Q: What does r2SCAN+rVV10 give for O4ReTi (No. 13)?
A: The theoretical bandgap is 0.52 eV.

Q: What does DFT (r2SCAN) give for BiNb3 (No. 223)?
A: The volume per atom is 19.2 Å^3/atom.